DFT results

[r2SCAN+rVV10] barite-type BF4K, (1 0 0) facet, 13.0 Å film: ionization potential (IP) = 8.41 eV
[rev-vdW-DF2] monoclinic MgO4W in C2/c, monoclinic, 2D sheet, 1 layer: ionization potential (IP) = 8.58 eV
[DFT-HSE06] BaBe2N2 in I4/mcm, (101) surface, 4.7 Å film: ionization potential (IP) = 3.27 eV
[LAK] monoclinic O2Y in C2/m, monoclinic, (0 1 0) facet, 9.3 Å film: ionization potential (IP) = 4.16 eV
[DFT-r2SCAN] AgCd2GaSe4 in Cm, (010) surface, 10.4 Å film: ionization potential (IP) = 5.63 eV
[SCAN+rVV10] HgPtCl6 in C2/m, sheet, 1 layer: ionization potential (IP) = 6.95 eV
[PBEsol+D3(BJ)] Cs2PbZn2S4 in C2/m, (010) surface, 6.1 Å film: ionization potential (IP) = 2.92 eV
[DFT-HSE06] hexagonal CsVCl3 in P63/mmc, (11-20) surface, 7.2 Å film (remark: not the ground state): ionization potential (IP) = 4.68 eV